First-principles data

1. orthorhombic AsCa2Pd8 (#38): r2SCAN meta-GGA electronic density of states at the Fermi level N(EF) 0.50 per eV per atom
2. monoclinic Ba2Si4Sr3 (#14): r2SCAN meta-GGA electronic density of states at the Fermi level N(EF) 0.49 per eV per atom
3. tetragonal La2Pt3Si4Sn (#115): r2SCAN meta-GGA electronic density of states at the Fermi level N(EF) 0.25 per eV per atom
4. tetragonal As4AuCa2Cu3 (#115): r2SCAN meta-GGA electronic density of states at the Fermi level N(EF) 0.32 per eV per atom
5. rhombohedral B4O12SrY3 (#155): r2SCAN meta-GGA electronic density of states at the Fermi level N(EF) 0.45 per eV per atom
6. tetragonal CaLa2Te2 (#127): r2SCAN+rVV10 electronic density of states at the Fermi level N(EF) 0.82 per eV per atom
7. cubic NbRhSb (#216): r2SCAN meta-GGA electronic density of states at the Fermi level N(EF) 0.63 per eV per atom
8. tetragonal InIr4Y5 (#123): r2SCAN meta-GGA electronic density of states at the Fermi level N(EF) 0.36 per eV per atom
9. tetragonal CrMo2W (#123): r2SCAN meta-GGA electronic density of states at the Fermi level N(EF) 0.46 per eV per atom
10. Nb3Co8Pt (P3m1): r2SCAN meta-GGA electronic density of states at the Fermi level N(EF) 0.95 per eV per atom
11. CaRh4Ga2Si (R-3m): r2SCAN meta-GGA electronic density of states at the Fermi level N(EF) 0.29 per eV per atom
12. Y4IrAl3 (Pmm2): r2SCAN meta-GGA electronic density of states at the Fermi level N(EF) 0.73 per eV per atom
13. monoclinic Ca3In8 (#12): r2SCAN meta-GGA electronic density of states at the Fermi level N(EF) 0.44 per eV per atom
14. tetragonal AuIr2La5 (#140): r2SCAN meta-GGA electronic density of states at the Fermi level N(EF) 1.13 per eV per atom
15. tetragonal Nb4NiSi (#124): r2SCAN meta-GGA electronic density of states at the Fermi level N(EF) 0.86 per eV per atom
16. PdPtCu2 (P4/mmm): r2SCAN meta-GGA electronic density of states at the Fermi level N(EF) 0.79 per eV per atom